First-principles data

We ran harmonic transition-state theory on r2SCAN+rVV10//rev-vdW-DF2 on the reaction TiCp(NH)Cl3* → TiCpCl3* + NH* on N/Ti-terminated TiN(100) (remark: the same calculation in rev-vdW-DF2 missed its lab check on barriers; an adsorbed state has a lower form, perhaps behind a barrier) and found that its log10 of the backward rate constant in s⁻¹ (300 °C, per site at unit coverages) is 6.5. When the reaction SiHF3* → SiF3* + H* on Ir(100) is calculated with harmonic transition-state theory on optB88-vdW//rev-vdW-DF2 (remark: the same calculation in rev-vdW-DF2 missed its lab check on barriers; it probably has a faster way to split; no saddle was found on the path; a reactant or product has no intact minimum), the log10 of the backward rate constant in s⁻¹ (300 °C, per site at unit coverages) is -0.8. When the reaction SiHCl₃* → SiHCl₂* + Cl* on Ni-terminated δ-Ni₂Si(100) (b < a < c) with 22.9 Ni per nm² preadsorbed (1.05 nm² cell) is calculated with harmonic transition-state theory on RPBE//rev-vdW-DF2 (remark: the saddle is mainly another motion than the bond's breaking), the log10 of the backward rate constant in s⁻¹ (300 °C, per site at unit coverages) is -8.5 and the log10 of the reaction probability per collision from the gas (300 °C) is -8.0. We ran harmonic transition-state theory on rev-vdW-DF2 on the splitting of H₂* into 2 H* on Si-terminated tetragonal WSi₂(112) with Cl precoverage of 8.0 per nm² (1.24 nm² cell) (remark: this method missed its lab check on clean surfaces' barriers; the surface itself rearranges; the layer rearranges into a lower form than its reference; the layer has a lower arrangement that the search missed; may include a further rebuilding of the surface; the products may have a lower form, or attract; the saddle is mainly another motion than the bond's breaking) and found that its log10 of the backward rate constant in s⁻¹ (300 °C, per site at unit coverages) is 10.6. We ran harmonic transition-state theory on r2SCAN+rVV10//rev-vdW-DF2 on CH₃OH* + F* → CH₃O* + HF* on Rh(111) (9.9 F/nm² precoverage) (1.01 nm² cell) (remark: the same calculation in rev-vdW-DF2 missed its lab check on clean surfaces' barriers; an adsorbed state may be short-lived; the slab's lower magnetic state isn't used) and found that its log10 of the backward rate constant in s⁻¹ (300 °C, per site at unit coverages) is 2.0. We ran harmonic transition-state theory on rev-vdW-DF2 on the reaction Al(EtCp)(CH3)* → Al(EtCp)* + CH3* on Al/Ru-terminated RuAl(110) (remark: this method missed its lab check on barriers) and found that its log10 of the backward rate constant in s⁻¹ (300 °C, per site at unit coverages) is 9.3. When the reaction Zr(CH3O)(MeCp)2(CH3)* → Zr(cyclo[C(CH3)CHCCHCH])(CH3O)(MeCp)(CH3)* + H* on Al-terminated D023-ZrAl3(110) is calculated with harmonic transition-state theory on RPBE//rev-vdW-DF2, the log10 of the backward rate constant in s⁻¹ (300 °C, per site at unit coverages) is 1.2 and the log10 of the reaction probability per collision from the gas (300 °C) is -17.6. We ran harmonic transition-state theory on r2SCAN+rVV10//rev-vdW-DF2 on the reaction H2* → 2 H* on Si-terminated Mo3Si(110) precovered with 17.7 H per nm² (1.35 nm² cell) (remark: the same calculation in rev-vdW-DF2 missed its lab check on clean surfaces' barriers; the layer rearranges into a higher form than its reference, and a lower one may exist; an adsorbed state may be short-lived; the search may have missed a lower arrangement of the layer) and found that its log10 of the backward rate constant in s⁻¹ (300 °C, per site at unit coverages) is 11.3. When the reaction Si3H8* → SiH3SiHSiH3* + H* on Co/Si-terminated CoSi(100) precovered with 1.9 (EtCp) per nm² (1.56 nm² cell) is calculated with harmonic transition-state theory on RPBE//rev-vdW-DF2 (remark: the barrier may be too high, as the path starts above the reactants' lowest state), the log10 of the backward rate constant in s⁻¹ (300 °C, per site at unit coverages) is 4.9 and the log10 of the reaction probability per collision from the gas (300 °C, if the layer doesn't block it) is -0.7. When the reaction SiH2I2* → SiHI2* + H* on Si-terminated tetragonal MoSi2(112) precovered with 6.5 Br per nm² (1.24 nm² cell) is calculated with harmonic transition-state theory on RPBE//rev-vdW-DF2 (remark: the surface itself rearranges; the layer rearranges into a higher form than its reference, and a lower one may exist; the layer has a lower arrangement that the search missed), the log10 of the backward rate constant in s⁻¹ (300 °C, per site at unit coverages) is 0.6. We ran harmonic transition-state theory on RPBE//rev-vdW-DF2 on CH₃CH₂OH(ads) → CH₂CH₂OH(ads) + H(ads) on Ru(0001) at a CH₂CHCHCH₂ precoverage of 2.0 nm⁻² (1.02 nm² cell) and found that its log10 of the backward rate constant in s⁻¹ (300 °C, per site at unit coverages) is 6.4. When SiH₃Cl* dissociation to SiH₃* + Cl* on the (10-12) face of Si-terminated TaSi₂ carrying 3.9 N(CH₃)₂ per nm² (1.53 nm² cell) is calculated with harmonic transition-state theory on optB88-vdW//rev-vdW-DF2 (remark: the same calculation in rev-vdW-DF2 missed its lab check on clean surfaces' barriers; the surface itself rearranges; the layer rearranges into a higher form than its reference, and a lower one may exist), the log10 of the backward rate constant in s⁻¹ (300 °C, per site at unit coverages) is 0.6. When the step in which adsorbed Co(CH₂CHCH₂)(CO)₃ and adsorbed H react to give adsorbed Co(CO)₃ and adsorbed CH₃CHCH₂ on Co/Si-terminated CoSi₂(110) is calculated with harmonic transition-state theory on rev-vdW-DF2 (remark: this method missed its lab check on barriers; the path may rise further; only an estimate, as no saddle converged), the log10 of the backward rate constant in s⁻¹ (300 °C, per site at unit coverages) is -15.2. When the elementary step Mo(NH₃)I₃* → MoI₃* + NH₃* on the Mo/N termination of β-Mo₂N(001) is calculated with harmonic transition-state theory on optB88-vdW//rev-vdW-DF2 (remark: the same calculation in rev-vdW-DF2 missed its lab check on barriers; the program warned about an electronic state; no saddle, as the path falls straight to the products; further bonds break past the saddle), the log10 of the backward rate constant in s⁻¹ (300 °C, per site at unit coverages) is 7.3. When Mo(CO)₆(a) → Mo(CO)₅(a) + CO(a) at the Si-terminated Mo₅Si₃(110) surface is calculated with harmonic transition-state theory on rev-vdW-DF2 (remark: this method missed its lab check on barriers; a ligand is bound by another atom than usual), the log10 of the backward rate constant in s⁻¹ (300 °C, per site at unit coverages) is -11.8. When SiH₂Cl₂* dissociation to SiHCl₂* + H* on the (10-12) face of Si-terminated NbSi₂ carrying 3.9 N(CH₃)₂ per nm² (1.53 nm² cell) is calculated with harmonic transition-state theory on RPBE//rev-vdW-DF2 (remark: the surface itself rearranges; the layer rearranges into a higher form than its reference, and a lower one may exist; getting through the layer probably has a higher barrier), the log10 of the backward rate constant in s⁻¹ (300 °C, per site at unit coverages) is 12.6 and the log10 of the reaction probability per collision from the gas (300 °C, if the layer doesn't block it) is -15.0.